LiNb₈O₁₄ (Pbam) | r2SCAN (remark: the magnetic order is undecided) | net spin moment: 0.04 μB/atom
Y₈HfTi₃Sn₄O₂₈ (P2/m), temperature: 300 | PET-OMAD, anharmonic (SCPH), static frequency at 300 K, on a structure that the potential relaxed and DFT didn't | static-limit frequency of the softest q = 0 optical phonon at 300 K from SCPH with a machine-learned force field: -27 cm⁻¹
BaNi₃V₂O₈(OH)₂ (R3̄m) | r²SCAN+U | max. atomic moment: 1.67 μ_B | magnetization: 0.00 T | ferromagnetic stabilization energy relative to the lowest competing magnetic order: -1 meV per magnetic atom
Tl16Hg7WTe16 (P1) | r2SCAN | net spin moment: 0.00 μB/atom